{"formula": "NaBO₂", "sg": "Cmc2₁", "case": "+3% [010] uniaxial strain, lateral dimensions fixed", "xc": "WC", "calculated min. direct gap [eV]": 4.388}
{"formula": "TiRuSi", "sg": "I4mm", "xc": "HSE06", "DOS near E_F (about ±0.2 eV) [states/eV per atom]": 0.399, "mean Fermi velocity ⟨v_F⟩ [10⁵ m/s]": 3.666}
{"formula": "SrZnGa", "sg": "Imm2", "xc": "PET-OMat-S (machine-learned potential)", "remark": "without LO-TO splitting", "top zone-centre optical mode [cm-1]": 163}
{"formula": "KBaAs", "sg": "F4̄3m", "xc": "PBEsol+D3(BJ)", "remark": "doubtful", "m_h* (harmonic average over directions) [m₀]": 1.088}
{"formula": "BiInSb2Te6", "sg": "Imm2", "xc": "PBEsol", "frequency of the lowest Γ-point optical mode (negative values denote imaginary frequencies) [cm-1]": 23.99}
{"formula": "In₃Bi₂", "sg": "P3̄m1", "xc": "HSE06", "frequency of the lowest Γ-point optical mode (negative values denote imaginary frequencies) [cm-1]": 37.77}
{"formula": "Sr₂AlAu", "sg": "Amm2", "xc": "WC", "volume per atom [Å³ per atom]": 30.4}
{"formula": "CaVB₄", "sg": "P6/mmm", "xc": "SevenNet-0 (machine-learned potential)", "remark": "without LO-TO splitting", "top zone-centre optical mode [cm-1]": 737}
{"formula": "CdPtSn", "sg": "F-43m", "xc": "PET-MAD-S 1.6 (machine-learned potential)", "frequency of the lowest Γ-point optical mode (negative values denote imaginary frequencies) [cm-1]": 126.1}
{"formula": "Pd3NiZn2", "sg": "P4/mmm", "xc": "r2SCAN", "a-axis lattice constant [Å]": 3.045, "unit-cell edge length c [Å]": 8.786, "crystal density [g/cm^3]": 10.37, "avg. NN distance r_NN [Å]": 2.595, "mean interatomic distance between nickel and its 14 nearest neighbouring atoms [Å]": 2.755}
{"formula": "Ba₂Cd₆BiSb", "sg": "Amm2", "case": "lattice fixed to that of Ba₂In₆BiSb", "xc": "HISS", "calculated E_g [eV]": 0.00}
{"formula": "Au₂AgZn₄", "sg": "R3̄m", "case": "lattice fixed to that of Au₂CuZn₄", "xc": "HSE06", "DOS near E_F (about ±0.2 eV) [states/eV per atom]": 0.219}
{"formula": "NaAlS2", "sg": "I-42d", "xc": "PBEsol+SOC", "m_h* (harmonic average over directions) [m₀]": 0.749}
{"formula": "Y₂Ga₂Al₃As₇", "sg": "R3m", "xc": "PET-MAD-S 1.6 (machine-learned potential)", "enthalpy of formation [eV atom⁻¹]": -0.66}
{"formula": "Ga₃Pt₂", "sg": "P3̄m1", "xc": "PBEsol", "enthalpy of formation [eV atom⁻¹]": -0.61}
{"formula": "InAl₃P₃As", "sg": "Pmm2", "case": "-0.75% (001) biaxial strain", "xc": "LDA", "ΔE vs. the undeformed cell [meV atom⁻¹]": 0.909, "average in-plane stress (σ_xx + σ_yy)/2 (tensile > 0) [GPa]": -0.907}